Task: estimate the r2SCAN+rVV10 result for K3NpCl7 (Cm).
Answer: local magnetic moment on Np 2.88 Bohr magnetons

Task: estimate the r2SCAN+U result for high-pressure orthorhombic O₂W.
Answer: average net Bader charge per W atom 2.35 e and average net Bader charge per O atom -1.18 e

Task: estimate the r²SCAN result for tetragonal Ge₄PtRh₃Y₂ (P-4m2, no. 115).
Answer: CIELAB lightness L* 75, CIELAB a* (+ red, − green) 6, b* value 7 and C* value in CIELAB color space 9

Q: What does r²SCAN give for tetragonal B₄Co₄Sm (P4₂/n, no. 86)?
A: The atomic volume is 10.2 A^3/atom.